Computed values

An N atom (in C3H10HfNO2; bonded to 2 C and Hf) of the adsorbed product of the step O-Hf(NEtMe)2(OH)* + H2O → O-Hf(NEtMe)(OH)2* + HNEtMe (earlier: Hf(NEtMe)4 binds at O-H and loses NEtMe as HNEtMe, then H2O replaces the grafted group's NEtMe with OH, releasing HNEtMe) on OH-terminated α-cristobalite SiO2(101) bearing 4.9 single Si–OH groups per square nanometer (coverage 0.61 per nm²) was studied in r2SCAN+rVV10 (remark: the product may have lower forms), where its N–C bond length equals 1.46 Å, its N–Hf bond length equals 2.00 Å and its vertical offset Δz from the highest non-H atom of the pre-adsorption surface equals 2.7 Å.

An N atom (bonded to 2 C and Si, and to Al of the surface) of intact adsorbed SiMe3(NMe2) on amorphous Al2O3 with 7.2 OH per nm² (coverage 0.90 per nm²) was studied in r2SCAN+rVV10 (remark: one small patch, and a learned potential made the glass; the surface is metastable, as it has a lower form), where its N–C bond length equals 1.49 Å, its N–Si bond length equals 1.84 Å, its adsorbate–surface N–Al bond length equals 2.12 Å and its vertical offset Δz from the highest non-H atom of the pre-adsorption surface equals 0.2 Å.